| Crystal | Symmetry | Case | Method | Computed smallest direct gap [eV] |
|---|---|---|---|---|
| CsTlIn2Br4 (cesium thallium indium bromide) | P2/m, #10 | in the CsTlIn2I4 lattice | AM05 | 2.651 |